Calculated properties

When Cl1 Na1 O2 (space group #63) is calculated with SevenNet-0 (machine-learned potential) (remark: doubtful: it relaxed to a cell whose proportions differ from the given one's by over 8%), the softest optical mode frequency at q = 0 (negative if unstable) is -56.24 1/cm. When C14H4Br6N4 (space group P-1) is calculated with rVV10, the softest optical mode frequency at q = 0 (negative if unstable) is 32.88 1/cm.